crystal & space group & case & theory & remark & result \\
\hline
BiIn & P6$_3$mc, #186 & Te$_{\mathrm{Bi}}$ defect, 1 in 18 & r2SCAN & - & a-axis lattice constant 4.784 Å; c-axis length 7.828 Å; average nearest-neighbor distance at the 4-coordinate dopant site 2.983 Å; per-atom volume change ΔV/V$_0$ 0.503 % \\
Ba$_3$S$_4$SrTe$_4$Zr$_2$ & Amm2, #38 & - & r2SCAN & doubtful: the gap is so narrow that the bands may be inverted & hole eff. mass (directional harmonic avg.) 0.331 mₑ \\
Fe2CoPd3 & P4/mmm & (101) surface, 10.3 Å film & vdW-DF-cx & - & DOS near E$_F$ (about ±0.2 eV) 1.158 states/eV per atom; electron spin polarization in an energy window around E$_F$ -78.72 %; largest local magnetic moment (spin contribution) 3.154 μ_B \\
MgPd$_2$Zr (110) & Fm$\bar{3}$m, #225 & 4.6 Å film & PBEsol & - & DOS near E$_F$ (about ±0.2 eV) 0.905 states/eV per atom \\
Ge$_2$S$_5$SeTe & Cm, #8 & - & r2SCAN+rVV10 & - & average bond length from Se to its 3 closest atoms 2.542 Å; average bond length from S to its 3 closest atoms 2.520 Å \\
BeHg3S4 & P-43m & - & PBEsol & - & atomic volume 21.9 Å³ per atom \\
MoS$_2$Se$_2$Ta & P2/m, #10 & nanosheet, 1 layer & r2SCAN+D3(BJ) & - & formation energy per atom -0.90 eV atom⁻¹ \\
BiNaRbTl & - & (11$\bar{2}$0) slab, about 11 Å thick (on the ordered crystal's own axes), with K for the outermost Na & HSE06 & - & ionization potential 2.58 eV \\
In$_2$Se$_4$SnY & P2/m, #10 & Sb$_{\mathrm{Sn}}$ defect, 1 in 4 & r2SCAN & - & DOS near E$_F$ (about ±0.4 eV) 0.230 states/eV per atom \\
Au$_2$Ti (101) & I4/mmm, #139 & 15.8 Å film & HISS & doubtful: it includes the strain energy of another functional's geometry & γ$_{surf}$ 1.95 J/m² \\
O$_3$OsTl (11$\bar{2}$0) & R$\bar{3}$, #148 & 8.2 Å film & HSE06 & - & calculated E$_g$ (direct) 0.356 eV \\
thenardite-type Cd$_2$O$_4$Si (001) & - & 14.8 Å film & r2SCAN & - & γ$_{surf}$ 0.96 J/m² \\
Co$_3$Ni$_3$Pt (10$\bar{1}$0) & P6$_3$/m, #176 & 11.5 Å film & r2SCAN+rVV10 & - & DOS near E$_F$ (about ±0.2 eV) 0.866 states/eV per atom; electron spin polarization in an energy window around E$_F$ -71.53 %; largest local magnetic moment (spin contribution) 2.215 μ_B \\
Al$_4$AsInP$_4$ & Imm2, #44 & v$_{\mathrm{Al}}^{×}$ defect (site 2 of 4), 30-atom cell & r2SCAN & doubtful: the moment doesn't fit the electron count, so bands are partly filled on this k-mesh & calculated largest eigenvalue gap in the neighborhood of the Fermi level 0.990 eV; calculated energy of the lowest unoccupied state relative to the highest occupied state 0.000 eV \\
SSeW & Pm, #6 & - & GLLB-SC & - & hole eff. mass (directional harmonic avg.) 0.817 mₑ \\
tetragonal AgO$_3$Ta (100) & - & 8.3 Å film & PBEsol & - & calculated E$_g$ 1.73 eV \\